compound  space group  method  result
KBe₂(BO₃)F₂ (potassium fluoroboratoberyllate)  R32  r2SCAN+rVV10  G-modulus 42 GPa; modulus of elasticity 101 GPa
Sc₂HfZr₂Pt₅  Cmcm  r²SCAN  total magnetic moment per atom 0.0 μB/atom